Tersoff (force field) run on SiGe (space group C2/m), (100)-plane biaxial strain: -0.75% finished: strain energy Es = 1.447 meV per atom, mean biaxial stress (tension positive) = -1.467 GPa
AM05 run on sodium hexafluoroscandate (Na3ScF6) (space group Fm-3m) finished: computed band gap Eg = 5.87 eV
GGA-PBEsol run on ditantalum pentoxide (Ta2O5) (space group Pbam) finished: largest O–ligand distance in the first coordination shell = 2.040 Å
r²SCAN run on MgCuP (space group Pnma), under +3% shear between [100] and [001] finished: average nearest-neighbor distance = 2.455 Å, minimum distance from P to its nearest neighbors = 2.376 Å, largest P–ligand distance in the first coordination shell = 2.771 Å